First-principles data

Compound; Space group; System; Functional; Remark; Result
orthorhombic Sr3Cl2F4; Amm2; -; r2SCAN+rVV10; -; net moment 0.00 μB/atom
rhombohedral AcFe9Si4; R-3m; -; r2SCAN meta-GGA; the magnetic order is undecided; net moment 0.00 μB/atom
tetragonal Be24C9N4; I4/m; -; r2SCAN meta-GGA; -; net moment 0.00 μB/atom
La5YSc4Al5SiO23N; C2; -; HSE06 hybrid DFT; -; energy of formation -3.40 eV/atom
monoclinic LaCeTiO5; P21/m; (001) slab; r2SCAN meta-GGA; -; surface energy 0.44 J/m2
Ce7Y2Pt2Pa2O24; Immm; -; r2SCAN+U; -; energy of formation -3.50 eV/atom
In13Ga14Sn2P27; R3; -; r2SCANh; -; "computed band gap with spin-orbit coupling 1.38 eV; density 4.54 g/cm³; energy above competing phases 64 meV/atom"
orthorhombic La4NiO8; Cmmm; -; r2SCAN+U; -; "swelling on filling with Li 1.3 %; mean voltage on filling with Li 4.37 V; energy above rivals once filled with Li -37 meV per atom; mean binding energy of Li in the voids 4.37 eV"
Cu2CdSiTe2Se2; Fmm2; -; r2SCAN+rVV10; -; energy of formation -0.31 eV/atom
trigonal Mg2In2Sn2O9; P-3c1; -; r2SCAN meta-GGA; -; volume 11.9 Å³/atom
Ca8Hf3GeO16; P21/m; (001) surface; r2SCAN meta-GGA; -; surface energy 1.30 J/m2
rhombohedral KInO2; R-3m; (10-14) slab; r2SCAN meta-GGA; on (10−14), O next to In, H to In and O; "barrier to splitting adsorbed H2O in the try's functional 0.27 eV; transition-state energy for splitting H2O in the try's functional -0.61 eV"
Bi8As16O35; P1; -; G0W0 from r2SCAN (with r2SCAN's spin-orbit coupling added); -; "computed least direct gap by G0W0 with spin-orbit coupling 3.17 eV; computed excess of the least direct gap over the band gap by G0W0 with spin-orbit coupling 0.02 eV"
triclinic KLiY2Ge2S6; P-1; -; r2SCAN+rVV10; -; computed band gap 2.03 eV
tetragonal Ta6W5Sn2; P4/mmm; compare: mixture; RPBE against the same mixture relaxed again; -; energy in RPBE above the mixture of its competing phases 35 meV per atom
ScTi3Ni12; P-6m2; -; r2SCAN meta-GGA; -; "shear modulus 92 GPa; Young's modulus 239 GPa"
trigonal AcHf2N3; P-3m1; -; r2SCAN meta-GGA; -; energy of formation -1.69 eV/atom
EuSi62S; R3m; -; r2SCAN meta-GGA; the magnetic order is undecided; net moment 0.00 μB/atom
PbCu2O4; I41/a; (101) surface; r2SCAN+U; -; surface energy 1.04 J/m2
triclinic NaSr3SiS3; P-1; -; r2SCAN meta-GGA; -; bulk modulus 41 GPa
trigonal La2RuIr3; P-3m1; -; r2SCAN+rVV10; -; volume 18.8 Å³/atom
triclinic Hg10GeTcSe4S8; P1; (001) slab; r2SCAN+rVV10; perhaps lowered by a distortion; surface energy 0.35 J/m2
Cu(O2)2; Pnnm; -; r2SCAN+U+rVV10; -; volume 9.7 Å³/atom
KIr3O6; P63/m; -; r2SCAN meta-GGA; -; energy of formation -0.93 eV/atom